First-principles data

## amorphous indium-zinc oxide (1:3 In:Zn), Zn atom (bonded to 4 O at 1.92 to 2.04 Å), pristine structure from quench run 3
HSE06 on r2SCAN geometries results
remark: such values missed their lab check; a learned potential made the glass
⁶⁷Zn quadrupolar coupling constant C_Q: 25.5 MHz

## amorphous InGaZnO4, Zn atom (bonded to 4 O; 3.09 Å from the defect) at an O vacancy (charge 0; the missing O was bonded to 3 In; nearest metals In at 1.7 Å, In at 1.8 Å, In at 2.1 Å, Zn at 3.1 Å and In at 3.2 Å)
r2SCAN results
remark: such values missed their lab check; a learned potential made the glass
⁶⁷Zn quadrupolar coupling constant C_Q: 28.3 MHz
asymmetry parameter η of the electric field gradient tensor: 0.64

## amorphous In-Zn oxide (In:Zn = 1:5), Zn atom (bonded to 5 O at 1.93 to 2.34 Å), defect-free, quenched sample 2
LAK on r2SCAN geometries results
remark: such values missed their lab check; a learned potential made the glass
⁶⁷Zn quadrupolar coupling constant C_Q: -21.0 MHz

## amorphous In-Ga-Zn oxide (In:Ga:Zn = 5:1:3), Zn atom (bonded to 5 O; to 4 O without the defect; 3.30 Å from the defect) at interstitial H (charge -1; as a hydroxyl; nearest metals Zn at 2.7 Å, In at 2.8 Å, In at 2.8 Å, In at 2.8 Å and Zn at 2.9 Å)
r2SCAN results
remark: such values missed their lab check; a learned potential made the glass; it may ionize in a larger cell; metals trap two of the electrons, and in HSE06 such forms are almost never as stable as charge +1; includes a lasting rearrangement of the glass
⁶⁷Zn quadrupolar coupling constant C_Q: 17.0 MHz
asymmetry parameter η of the electric field gradient tensor: 0.30

## amorphous gallium-zinc oxide (1:1 Ga:Zn), Zn atom (with a share of the trapped electrons; neighbours O at 1.87, 1.91 and 2.28 Å; nearest metal Ga at 2.51 Å; 1.9 Å from the defect) at an O vacancy holding one H (charge -1; as H on metal; the missing O was bonded to 2 Ga and 2 Zn; nearest metals Ga at 1.5 Å, Ga at 1.6 Å, Zn at 1.9 Å, Zn at 2.4 Å and Zn at 2.9 Å)
r2SCAN results
remark: such values missed their lab check; a learned potential made the glass; metals trap two of the electrons, and in HSE06 such forms are almost never as stable as charge +1
⁶⁷Zn quadrupolar coupling constant C_Q: 33.3 MHz
asymmetry parameter η of the electric field gradient tensor: 0.44

## amorphous gallium-zinc oxide (1:5 Ga:Zn), Zn atom (bonded to 4 O; 3.86 Å from the defect) at an O vacancy (charge +2; the missing O was bonded to 4 Zn; nearest metals Zn at 2.4 Å, Zn at 2.5 Å, Zn at 2.5 Å, Zn at 2.7 Å and Zn at 3.6 Å)
HSE06 on r2SCAN geometries results
remark: such values missed their lab check; a learned potential made the glass
⁶⁷Zn quadrupolar coupling constant C_Q: 23.3 MHz

## amorphous In-Ga-Zn oxide (In:Ga:Zn = 1:1:4), Zn atom (bonded to 4 O at 1.90 to 2.07 Å), defect-free, quenched sample 4
r2SCAN with semicore states results
remark: such values missed their lab check; a learned potential made the glass
⁶⁷Zn quadrupolar coupling constant C_Q: -25.2 MHz

## amorphous In-Ga-Zn oxide (In:Ga:Zn = 1:1:2), Zn atom (bonded to 4 O; 3.93 Å from the defect) at an O vacancy (charge 0; the missing O was bonded to 1 In, 1 Ga and 2 Zn; nearest metals Ga at 1.7 Å, Zn at 1.7 Å, In at 1.8 Å, Zn at 2.3 Å and In at 3.4 Å)
r2SCAN results
remark: such values missed their lab check; a learned potential made the glass
⁶⁷Zn quadrupolar coupling constant C_Q: -14.9 MHz
asymmetry parameter η of the electric field gradient tensor: 0.73

## amorphous 1:3:6 indium-gallium-zinc oxide, Zn atom (bonded to 4 O at 1.92 to 2.15 Å), pristine structure from quench run 4
LAK on r2SCAN geometries results
remark: such values missed their lab check; a learned potential made the glass
⁶⁷Zn quadrupolar coupling constant C_Q: 25.5 MHz

## amorphous indium-zinc oxide (1:1 In:Zn), Zn atom (bonded to 4 O and 1 H; to 4 O without the defect; 1.82 Å from the defect) at interstitial H (charge -1; as H on metal; nearest metals Zn at 1.6 Å, Zn at 1.8 Å, In at 2.6 Å, In at 2.8 Å and Zn at 3.2 Å)
LAK on r2SCAN geometries results
remark: such values missed their lab check; a learned potential made the glass; usually not the lowest form at this charge; includes a lasting rearrangement of the glass; the sign means little, as η is near 1
⁶⁷Zn quadrupolar coupling constant C_Q: 14.1 MHz

## amorphous indium-zinc oxide (2:1 In:Zn), Zn atom (bonded to 4 O; 2.33 Å from the defect) at interstitial H (charge -1; as a hydroxyl; nearest metals In at 2.3 Å, Zn at 2.3 Å, In at 2.4 Å, In at 2.5 Å and In at 2.9 Å)
HSE06 on r2SCAN geometries results
remark: such values missed their lab check; a learned potential made the glass; it may ionize in a larger cell; metals trap two of the electrons, and in HSE06 such forms are almost never as stable as charge +1; includes a lasting rearrangement of the glass
⁶⁷Zn quadrupolar coupling constant C_Q: 18.1 MHz

## amorphous gallium-zinc oxide (1:2 Ga:Zn), Zn atom (bonded to 4 O at 1.93 to 2.18 Å), pristine structure from quench run 2
LAK on r2SCAN geometries results
remark: such values missed their lab check; a learned potential made the glass
⁶⁷Zn quadrupolar coupling constant C_Q: 25.3 MHz

## amorphous 2:1:1 indium-gallium-zinc oxide, Zn atom (bonded to 4 O; 3.49 Å from the defect) at an O vacancy (charge 0; the missing O was bonded to 2 Ga and 1 Zn; nearest metals Zn at 1.5 Å, Ga at 1.6 Å, Ga at 2.3 Å, Ga at 2.5 Å and Ga at 3.4 Å)
LAK on r2SCAN geometries results
remark: such values missed their lab check; a learned potential made the glass; the sign means little, as η is near 1
⁶⁷Zn quadrupolar coupling constant C_Q: 5.9 MHz

## amorphous In-Ga-Zn oxide (In:Ga:Zn = 5:1:6), Zn atom (bonded to 4 O; 2.97 Å from the defect) at interstitial H (charge +1; as a hydroxyl; nearest metals Zn at 2.4 Å, Zn at 2.6 Å, In at 2.7 Å, In at 2.9 Å and Zn at 3.0 Å)
LAK on r2SCAN geometries results
remark: such values missed their lab check; a learned potential made the glass
⁶⁷Zn quadrupolar coupling constant C_Q: 31.6 MHz

## amorphous In-Ga-Zn oxide (In:Ga:Zn = 1:3:2), Zn atom (bonded to 4 O at 1.92 to 2.04 Å), defect-free, quenched sample 7
r2SCAN results
remark: such values missed their lab check; a learned potential made the glass
⁶⁷Zn quadrupolar coupling constant C_Q: 18.5 MHz
asymmetry parameter η of the electric field gradient tensor: 0.14

## amorphous indium-zinc oxide (1:2 In:Zn), Zn atom (bonded to 4 O; 3.48 Å from the defect) at an O vacancy (charge 0; the missing O was bonded to 2 In and 2 Zn; nearest metals In at 2.0 Å, Zn at 2.0 Å, Zn at 2.1 Å, In at 2.4 Å and Zn at 3.4 Å)
HSE06 on r2SCAN geometries results
remark: such values missed their lab check; a learned potential made the glass; it may ionize in a larger cell
⁶⁷Zn quadrupolar coupling constant C_Q: 22.5 MHz

## amorphous In-Ga-Zn oxide (In:Ga:Zn = 1:2:1), Zn atom (bonded to 5 O; 3.61 Å from the defect) at interstitial H (charge +1; as a hydroxyl; nearest metals Zn at 2.4 Å, Zn at 2.5 Å, Zn at 2.7 Å, Ga at 3.1 Å and Ga at 3.1 Å)
r2SCAN results
remark: such values missed their lab check; a learned potential made the glass
⁶⁷Zn quadrupolar coupling constant C_Q: 13.4 MHz
asymmetry parameter η of the electric field gradient tensor: 0.20